Computed values

According to r2SCAN, the MnP-type NiSi(010) / CsCl-type IrAl(110) junction (from bottom to top, interface supercell of 4:9 surface cells, strain no more than 1.9%, close-packed rows 9° off those of the crystal before) (remark: an idealized interface) has an area-normalized net Bader charge of the bottom NiSi slab of 0.1 e/nm² and a net Bader charge per area of the upper IrAl of -0.1 e/nm².